DFT results

At the PBEsol on HSE06 geometries level, C substituting for O next to Mg substituting for Zr in monoclinic zirconium dioxide (charge +1, spin 1/2, on the O site with 3 Zr at a mean 2.09 Å, about C1 symmetry, nucleus: Zr with 7 O at 2.05 to 2.30 Å, 3.0 Å from the atom with the most spin) (remark: this charge is never the stable one) shows a quadrupole coupling eQVzz/h of ⁹¹Zr of -20.8 MHz and a net spin on the atom (in its Voronoi cell) of 0.028 electrons.